Calculations on Rb16NiFe15F48 in Fmmm with r²SCAN+U yield a net magnetization of 0.03 μB per atom.
With r2SCAN meta-GGA, we obtain for Ba3Bi2RuO9 in P-1 an E_f of -2.03 eV atom⁻¹.
With HSE06 hybrid DFT, we obtain for ordered Ga0.875Al0.125Sb in F-43m an E_f of -0.25 eV atom⁻¹.
With the study of a defect (r²SCAN, against HSE06's band edges), we obtain for Al replacing Si in Zn2SnSiP4 in I-4 a defect formation energy at mid-gap under the most favorable growth conditions of -0.02 eV and a formation energy of the defect on its preferred site (Fermi level at midgap, most favourable chemical potentials) of -0.02 eV.
With r2SCAN meta-GGA, we obtain for the Nb3Se4 (12-30) surface in P63/m a surface energy σ of 0.75 J/m².
With r2SCAN meta-GGA, we obtain for Sc4N2S3 in C2/m a density ρ of 3.22 g/cc, an energy relative to competing phases of 42 meV atom⁻¹ and a cohesive energy of the solid of 5.97 eV atom⁻¹.
Calculations on RbInTe in P63mc with r²SCAN+rVV10 yield an E_f of -0.70 eV atom⁻¹.
With r2SCAN meta-GGA, we obtain for Sr3Pd2As3 in Cmcm a bulk modulus K of 58 GPa.